DFT results

La₂PdZn (No. 11), neutral Pd vacancy defect (VPd), 32-atom cell
functional: hybrid DFT (HSE06)
D(E) averaged from about 0.4 eV below to about 0.4 eV above EF: 0.794 states/eV per atom

AlCoTa₄ (No. 124), neutral Co-on-Al antisite (CoAl), 24-atom cell
functional: optPBE-vdW
D(E) averaged from about 0.4 eV below to about 0.4 eV above EF: 0.961 states/eV per atom

Cu₄Hf₂Si₄Ti (No. 12), neutral Ti-on-Cu antisite (TiCu), 33-atom cell
functional: r²SCAN+SOC
D(E) averaged from about 0.4 eV below to about 0.4 eV above EF: 0.419 states/eV per atom

C₂Cr₃Ga (No. 194), Cr-site Sb (SbCr) (6-fold site), 1 in 24
functional: DFT (r2SCAN)
D(E) averaged from about 0.4 eV below to about 0.4 eV above EF: 0.458 states/eV per atom
electron spin polarization in an energy window around EF: 46.42 %
net spin magnetic moment per cell: 43.28 μ_B
largest atomic spin magnetic moment: 2.173 μ_B

beta-molybdenum diboride, Mo-site Cu (CuMo), 1 in 8
functional: AM05
D(E) averaged from about 0.4 eV below to about 0.4 eV above EF: 0.299 states/eV per atom

MoN₂Nb (No. 51), neutral Nb vacancy defect (VNb), 32-atom cell
functional: r²SCAN+D3(BJ)
D(E) averaged from about 0.4 eV below to about 0.4 eV above EF: 0.397 states/eV per atom

B1 chromium mononitride, Cr-site Zn (ZnCr), 1 in 16
functional: HSE03
remark: not the ground state
D(E) averaged from about 0.4 eV below to about 0.4 eV above EF: 0.230 states/eV per atom
electron spin polarization in an energy window around EF: 99.61 %
net spin magnetic moment per cell: 44 μ_B
largest atomic spin magnetic moment: 2.674 μ_B

Pt₄S₃Se₇V (No. 8), Pt-site Bi (Bi_Pt) (site 4 of 4), 25% Bi
functional: DFT-LDA
D(E) averaged from about 0.4 eV below to about 0.4 eV above EF: 0.512 states/eV per atom
electron spin polarization in an energy window around EF: 31.61 %
net spin magnetic moment per cell: 1.202 μ_B
largest atomic spin magnetic moment: 1.247 μ_B

AgMgSr₂ (No. 225), Mg-site Pb (PbMg), 1 in 8
functional: DFT (PBEsol)
D(E) averaged from about 0.4 eV below to about 0.4 eV above EF: 0.752 states/eV per atom

As₂BaHf (No. 166), neutral As vacancy defect (VAs), 28-atom cell
functional: hybrid DFT (HSE06)
D(E) averaged from about 0.4 eV below to about 0.4 eV above EF: 0.289 states/eV per atom

Sc₅Te₂ (No. 63), neutral Te self-interstitial (Teᵢ), 28-atom cell
functional: SG4
D(E) averaged from about 0.4 eV below to about 0.4 eV above EF: 0.959 states/eV per atom

Cd₂Ge₂Sr (No. 139)
functional: DFT (r2SCAN)
D(E) averaged from about 0.4 eV below to about 0.4 eV above EF: 0.328 states/eV per atom

Mo₃ReS₄Se₄ (No. 25), neutral Se vacancy defect (VSe) (next to 1 Mo and 2 Re), 24-atom cell
functional: rVV10
remark: doubtful: the average over energy may be far from the value at the Fermi level itself, and can even change the other way
D(E) averaged from about 0.4 eV below to about 0.4 eV above EF: 0.205 states/eV per atom

Sn₃Zr₅ (No. 193), Sn-site Al (AlSn), 1 in 12
functional: HISS
D(E) averaged from about 0.4 eV below to about 0.4 eV above EF: 0.420 states/eV per atom

Cu₄Pd₃ (No. 148)
functional: rSCAN
remark: doubtful
D(E) averaged from about 0.4 eV below to about 0.4 eV above EF: 0.452 states/eV per atom

Cu₂Ga₉Sc₃ (No. 71), Sc-site Y (YSc) (next to 12 Ga), 16.7% Y
functional: DFT (r2SCAN)
D(E) averaged from about 0.4 eV below to about 0.4 eV above EF: 0.321 states/eV per atom

AlB2-type yttrium disilicide, Y-site In (InY), 1 in 8
functional: DFT (PBEsol)
D(E) averaged from about 0.4 eV below to about 0.4 eV above EF: 0.498 states/eV per atom

Fe₆GaN₂Ni (No. 225)
functional: DFT-LDA
D(E) averaged from about 0.4 eV below to about 0.4 eV above EF: 1.096 states/eV per atom
electron spin polarization in an energy window around EF: -6.68 %
largest atomic spin magnetic moment: 1.060 μ_B

Al₅Ni₂TaTi₂ (No. 127)
functional: BEEF-vdW
D(E) averaged from about 0.4 eV below to about 0.4 eV above EF: 0.632 states/eV per atom

CrS₂Sb₃Se₆ (No. 12)
functional: mBEEF
D(E) averaged from about 0.4 eV below to about 0.4 eV above EF: 0.292 states/eV per atom
electron spin polarization in an energy window around EF: -4.74 %
largest atomic spin magnetic moment: 2.911 μ_B

La2Ru3CoGa4 (C222)
functional: DFT (PBEsol)
remark: doubtful: the average over energy may be far from the value at the Fermi level itself, and can even change the other way
D(E) averaged from about 0.4 eV below to about 0.4 eV above EF: 0.736 states/eV per atom

MgSc4Ag5 (P4/mmm)
functional: DFT (r2SCAN)
D(E) averaged from about 0.4 eV below to about 0.4 eV above EF: 0.751 states/eV per atom

AuIn₂SbSn₂ (No. 166)
functional: HISS
remark: doubtful
D(E) averaged from about 0.4 eV below to about 0.4 eV above EF: 0.426 states/eV per atom

Cd₂Gd (No. 191)
functional: hybrid DFT (HSE06)
D(E) averaged from about 0.4 eV below to about 0.4 eV above EF: 0.531 states/eV per atom
electron spin polarization in an energy window around EF: 18.49 %
largest atomic spin magnetic moment: 7.425 μ_B